{"compound": "CaYPt2", "space_group": "Amm2", "system": "(110) surface, 10.0 Å film", "method": "PBEsol", "WF [eV]": 3.27}
{"compound": "MgRh4Zn3", "space_group": "R-3m", "system": "(11-20) surface, 6.4 Å film", "method": "HSE06", "WF [eV]": 4.65}
{"compound": "ZrNiSi", "space_group": "No. 186", "system": "(11-20)-oriented surface, 4.0 Å thick layer", "method": "LDA", "WF [eV]": 4.36}
{"compound": "La3InSn3", "space_group": "No. 12", "system": "(100)-oriented surface, 11.4 Å thick layer", "method": "PBEsol", "WF [eV]": 3.19}
{"compound": "LaYNiCu", "space_group": "No. 38", "system": "(010)-oriented surface, 7.5 Å thick layer", "method": "PBEsol", "WF [eV]": 3.11}
{"compound": "Sr5Si4", "space_group": "No. 12", "system": "(010)-oriented surface, 9.6 Å thick layer", "method": "HSE06", "WF [eV]": 3.15}
{"compound": "FeCoPt", "space_group": "No. 187", "system": "(11-20)-oriented surface, 4.1 Å thick layer", "method": "PBEsol", "WF [eV]": 4.93}
{"compound": "LaCuIrGe2", "space_group": "No. 119", "system": "(100)-oriented surface, 6.3 Å thick layer", "method": "r2SCAN", "WF [eV]": 3.61}